According to HSE06+D3, NiInSb$_{2}$ (space group I$\bar{4}$2d) has an enthalpy of formation of 0.1 eV atom⁻¹.
According to HSE06, willemite-type zinc orthogermanate has an enthalpy of formation of -1.7 eV atom⁻¹.
At the r2SCAN level, Y$_{3}$BiO$_{6}$ (space group P$\bar{1}$) shows an enthalpy of formation of -3.2 eV atom⁻¹.
At the r2SCAN level, Al$_{2}$Si$_{2}$O$_{7}$ (space group P2$_{1}$/c) shows an enthalpy of formation of -3.1 eV atom⁻¹. As measured, Al2Si2O7 (metakaolinite) has a formation enthalpy of -792.7 kcal/mol (298 K).
At the r²SCAN+rVV10 level, W$_{3}$Zn$_{5}$Al$_{10}$ (space group P321) shows an enthalpy of formation of 0.0 eV atom⁻¹.
At the r2SCAN level, LiAgSc2O4 (space group P-3m1) shows an enthalpy of formation of -2.9 eV atom⁻¹.
According to r2SCAN, BiInSn$_{6}$Te$_{8}$ (space group Pm) has an enthalpy of formation of -0.3 eV atom⁻¹.
At the r2SCAN level, Li$_{2}$GdScNb$_{20}$O$_{32}$ (space group P1) shows an enthalpy of formation of -2.6 eV atom⁻¹.
According to r2SCAN, CaPaSb2 (space group P4/mmm, no. 123) has an enthalpy of formation of -0.9 eV atom⁻¹.
According to r2SCAN, Ba$_{2}$ZrSe$_{2}$S$_{2}$ (space group I4/mmm) has an enthalpy of formation of -2.1 eV atom⁻¹.
According to r2SCAN, Na$_{2}$NbSbO$_{6}$ (space group P2$_{1}$/c) has an enthalpy of formation of -2.3 eV atom⁻¹.
According to r2SCAN, CsLuSc$_{4}$Zr$_{2}$N$_{8}$ (space group R$\bar{3}$m) has an enthalpy of formation of -1.9 eV atom⁻¹.
At the r2SCAN level, MnCoSn (space group P4/nmm) shows an enthalpy of formation of -0.1 eV atom⁻¹.
According to r2SCAN, BaReO3 (space group P63/mmc) has an enthalpy of formation of -2.3 eV atom⁻¹.
According to r2SCAN, MgRhIn$_{2}$ (space group Cmcm) has an enthalpy of formation of -0.4 eV atom⁻¹.
At the r2SCAN level, HgCdGa$_{3}$As$_{3}$Se$_{2}$ (space group Cc) shows an enthalpy of formation of -0.5 eV atom⁻¹.
According to r²SCAN+rVV10, CsBa$_{12}$O$_{12}$ (space group Fmmm) has an enthalpy of formation of -2.6 eV atom⁻¹.
At the r2SCAN level, Lu2Pd2Pb (space group P4/mbm) shows an enthalpy of formation of -0.9 eV atom⁻¹.
At the rev-vdW-DF2 level, InOCl (indium oxide chloride) (space group Pmmn) shows an enthalpy of formation of -1.5 eV atom⁻¹.
At the r²SCAN+rVV10 level, Rb2NaLiCa4I12 (space group C2/m) shows an enthalpy of formation of -1.7 eV atom⁻¹.
According to r2SCAN, NaMgAlH$_{6}$ (space group P$\bar{3}$1c) has an enthalpy of formation of -0.2 eV atom⁻¹.
At the r2SCAN level, Ba$_{7}$Sr$_{16}$Fe$_{16}$SnN$_{32}$ (space group P1) shows an enthalpy of formation of -0.6 eV atom⁻¹.
At the r2SCAN level, Ti$_{14}$W$_{4}$B$_{4}$C$_{17}$ (space group P$\bar{3}$m1) shows an enthalpy of formation of -0.8 eV atom⁻¹.
At the r2SCAN level, ZrTaVCo$_{3}$Sn$_{2}$Bi (space group Cm) shows an enthalpy of formation of -0.2 eV atom⁻¹.
At the r²SCAN+U level, K$_{2}$LiMgMnO$_{4}$ (space group Fddd) shows an enthalpy of formation of -2.0 eV atom⁻¹.
At the r²SCAN+rVV10 level, HgTa$_{2}$S$_{4}$ (space group P1) shows an enthalpy of formation of -1.0 eV atom⁻¹.
According to r2SCAN, Ni3CoO6 (space group R3) has an enthalpy of formation of -1.1 eV atom⁻¹.
According to r²SCAN+rVV10, Th2TeSe3 (space group Pmn21) has an enthalpy of formation of -1.9 eV atom⁻¹.
According to r2SCAN, MoOsC (space group Pnnm) has an enthalpy of formation of 0.0 eV atom⁻¹.
At the r2SCAN level, V3CS (space group Cmcm) shows an enthalpy of formation of -0.7 eV atom⁻¹.
According to r2SCAN, Zr$_{4}$BN$_{2}$ (space group Cmcm) has an enthalpy of formation of -1.3 eV atom⁻¹.
According to r²SCAN+rVV10, PdS$_{2}$ (palladium disulfide) (space group C2/c) has an enthalpy of formation of -0.3 eV atom⁻¹. Experiment gives PdS2 (Pbca) a formation enthalpy of -19.4 kcal/mol (298 K).